Calculated properties

With r2SCAN with hybrid band edges, we obtain for amorphous Si0.8Sm0.2O1.9 on GaN (remark: a learned potential made the glass; 4f levels left out) a valence-band offset ΔEv (hole barrier) of 1.326 eV.

Calculations on amorphous Al0.7B0.3O1.29N0.14 on GaN with r2SCAN with hybrid band edges (remark: a learned potential made the glass) yield a valence-band offset ΔEv (hole barrier) of 0.914 eV.

With r2SCAN with hybrid band edges, we obtain for amorphous Sr0.8Si0.2O1.2 on 4H-SiC (remark: a learned potential made the glass) a valence-band offset ΔEv (hole barrier) of 2.204 eV.

With r2SCAN with HSE06 band edges, we obtain for crystalline W on a-ZrO2, interfacial oxygen 2 nm⁻² (remark: a learned potential made the glass; doubtful) a hole injection barrier of 3.73 eV.

Calculations on an a-Ga0.6Ti0.4O1.03N0.44 gate dielectric on GaN with r2SCAN with hybrid band edges (remark: a learned potential made the glass) yield a valence-band offset ΔEv (hole barrier) of -0.015 eV.

With r2SCAN+rVV10 with HSE06 band edges, we obtain for the L12 TmIn3 (110)/cubic Bi2Sn2O7 (110) contact (remark: this method failed a lab check: a barrier's change between two metals on one substrate; 4f levels left out) a hole injection barrier of 3.09 eV.

Calculations on an a-Sc0.9Ga0.1O1.5 gate dielectric on 4H-SiC with r2SCAN with hybrid band edges (remark: a learned potential made the glass) yield a valence-band offset ΔEv (hole barrier) of 2.091 eV.

With r2SCAN with HSE06 band edges, we obtain for Au3Al on a-ZrO2 (remark: a learned potential made the glass; doubtful) a hole injection barrier of 3.728 eV.

Calculations on crystalline TaW on a-Al2O3, interfacial oxygen 4.5 nm⁻² with r2SCAN with HSE06 band edges (remark: a learned potential made the glass; doubtful) yield a hole injection barrier of 4.174 eV.

With r2SCAN with hybrid band edges, we obtain for an a-B0.8Al0.2O1.5 gate dielectric on GaN (remark: a learned potential made the glass) a valence-band offset ΔEv (hole barrier) of 1.714 eV.

With r2SCAN+rVV10 with HSE06 band edges, we obtain for the tetragonal YSi2 (101)/monoclinic Bi2O3 (10-1) contact (remark: this method failed a lab check: a barrier's change between two metals on one substrate) a hole injection barrier of 2.56 eV.

With r2SCAN with HSE06 band edges, we obtain for crystalline Nb on a-Al2O3, interfacial oxygen 2 nm⁻² (remark: a learned potential made the glass; doubtful) a hole injection barrier of 4.368 eV.